Computed values

formula & space group & functional & remark & calculated band gap [eV] & lab value \\
\hline
Ra2BiFeO6 & Fm-3m & HSE06 & - & 0.89 & - \\
Pr(NH$_2$SO$_3$)$_3$·2H$_2$O & P$\bar{1}$, No. 2 & r2SCAN+rVV10 & 4f levels left out & 6.16 & - \\
ZnLi$_2$GeS$_4$ & Pc, No. 7 & HSE06 & - & 3.90 & band gap = 3.49 eV (β, monoclinic) \\
Heusler SnHfRu$_2$ & Fm$\bar{3}$m, No. 225 & r²SCAN & - & 0.00 & - \\
ThSe$_2$Br$_2$ & C2/m, No. 12 & HSE06 & - & 2.29 & - \\
Be$_3$Cs$_2$S$_4$ & Ibam, No. 72 & HSE06 & - & 3.94 & - \\
LiCa2Br5 & Cmcm & HSE06 & - & 5.68 & - \\
VTi$_2$Te$_6$ & C2/m, No. 12 & HSE06 & - & 0.00 & - \\
BaWS4 & I41/a & HSE06 & - & 2.27 & - \\
NiCuPbF$_6$ & P$\bar{3}$1c, No. 163 & r2SCAN+U & - & 1.13 & - \\
NiLi$_6$F$_8$ & Fm$\bar{3}$m, No. 225 & HSE06 & - & 6.71 & - \\
GaSrTeO$_5$ & C2/c, No. 15 & HSE06 & - & 0.00 & - \\
SnIn$_4$ZrMg$_2$ & I4/mmm, No. 139 & r²SCAN & - & 0.00 & - \\
MgGe$_3$Br$_8$ & R$\bar{3}$m, No. 166 & HSE06 & - & 3.23 & - \\
Ba2SrO3 & P-3m1 & HSE06 & - & 3.73 & - \\
trigonal GeSb$_4$Te$_7$ & - & HSE06 & - & 0.51 & GeSb4Te7 (amorphous): optical gap = 0.5 eV (film, optical transmission) \\